First-principles data

* low quartz (SiO2), N replacing O (NO), charge state +1, C1 symmetry: HSE06 at r2SCAN's lattice mean distance from N to 2 Si neighbours (for the defect's N) 1.804 Å
* Si-I, N–C complex (N_i–C_Si), defect charge -1, Cs point symmetry: DFT-r2SCAN mean distance from N to 2 Si neighbours (for the defect's N, 64-site cell, one k-point) 1.632 Å, mean distance from C to 4 Si neighbours (for the defect's C, 64-site cell, one k-point) 1.992 Å, net spin moment 0 μB